DFT results

At the HISS level, a vacant O site with 2 N occupying 2 adjacent O sites, near the amorphous Al₂O₃/amorphous InGaZnO₄ interface (in the amorphous InGaZnO₄, 2.4 Å away from interface 1) (remark: one site in one model; the glass itself may hold the carrier; a nearby site is lower; a lower state of another sort isn't counted; the defect moves or rebonds away from this site; includes a wider rearrangement of the stack; the same calculation in HSE06 missed its lab check) shows an E(+4/+3) − EV, with EV of amorphous InGaZnO₄ of 2.71 eV, an E(+4/0) − EV, with EV of amorphous InGaZnO₄ of 2.90 eV and an E(+3/0) − EV, with EV of amorphous InGaZnO₄ of 2.97 eV.
At the HSE level, oxygen vacancy (V_O) close to the interface between amorphous SiO₂ and amorphous InGaZnO₄ (site in the amorphous SiO₂ film, 5.6 Å off interface 2, CN = 2 (Si)) (remark: one site in one model; not converged with the cell's size; this method missed its lab check) shows an E(+2/0) − EV, with EV of amorphous InGaZnO₄ of 2.31 eV, a depth of the (+2/0) defect level below the conduction band edge of amorphous InGaZnO₄ of 0.31 eV, an E(+2/0) − EV, with EV of amorphous SiO₂ of 3.09 eV and a depth of the (+2/0) defect level below the conduction band edge of amorphous SiO₂ of 4.38 eV.
According to HISS, oxygen interstitial close to the amorphous HfO₂/amorphous InGaZnO₄ interface (0.5 Å into the amorphous HfO2 from interface 1, bonded to 1 O + 1 Zn at charge +2, bonded to 1 Hf + 1 In + 1 Zn at charge -2) (remark: one site in one model; includes a wider rearrangement of the stack; the defect moves or rebonds away from this site; not converged with the cell's size; its depth differs with its charge; the same calculation in HSE06 missed its lab check) has an E(0/-2) − EV, with EV of amorphous InGaZnO₄ of 2.35 eV.